Simulation summary

| Crystal | Space group | Case | Theory | Remark | Result |
|---|---|---|---|---|---|
| MnFe2Co3 | P2/m | - | PBEsol+DMFT | - | largest lasting moment of a d shell in the paramagnet 1.117 μB; largest instantaneous moment of a d shell 2.315 μB; mass enhancement of the quasiparticles 2.218 |
| RbCu3OSe | P3m1 | - | r2SCAN | - | calculated band gap 1.17 eV |
| ordered Hf0.5Zr0.5Br2.5Cl0.5 | Cm | - | MS1 | doubtful: it includes the strain energy of another functional's geometry | energy of formation -1.53 eV/atom |
| Cs2ZnTiTe4 | I-42m | - | DD-r2SCANH | - | calculated band gap 2.59 eV |
| ordered Ba0.25Sr0.75O | Pm-3m | +2% biaxial strain in the (001) plane | SevenNet-0 (machine-learned potential) | - | energy relative to the unstrained cell 6.416 meV/atom; mean in-plane stress, positive in tension 2.594 GPa |
| Fe7Mn | Im-3m | - | PBEsol | - | elastic constant C44 148.3 GPa; largest spin moment on one atom 2.119 μB; Poisson's ratio (Hill average) 0.308; longitudinal speed of sound in a polycrystal 6.659 km/s; transverse speed of sound in a polycrystal 3.511 km/s; elastic Debye temperature 528.9 K |
| SnGe2STe2 | P3m1 | at 1 GPa | r2SCAN | - | lattice constant a 4.137 Å; lattice constant c 10.72 Å; density 5.762 g/cm³; mean distance to the nearest neighbour 2.774 Å; shortest distance from Ge to its first shell of neighbours 2.806 Å; longest distance from Ge to its first shell of neighbours 3.221 Å |
| TaAgZnIn | P4mm | - | HISS | - | calculated band gap 0.00 eV |
| W3TaRh2 | Fmm2 | - | r2SCAN | - | energy of formation 0.07 eV/atom |
| ReIn | P6/mmm | on the lattice of MnIn | AM05 | - | density of states within about 0.2 eV of the Fermi level 0.360 states/eV per atom |
| Hg2Zn5S4Se3 | R3m | - | PET-OMAD-S (machine-learned potential) | - | shear modulus (Hill average) 24.47 GPa; Young's modulus (Hill average) 65.03 GPa; elastic constant C11 92.31 GPa; elastic constant C12 47.06 GPa; elastic constant C13 42.36 GPa; elastic constant C33 123.7 GPa |
| HfNi2Si2 | I4/mmm | at 15 GPa | PET-MAD-S 1.6 (machine-learned potential) | - | lowest optical phonon at the zone centre (negative if imaginary) 169.0 cm⁻¹ |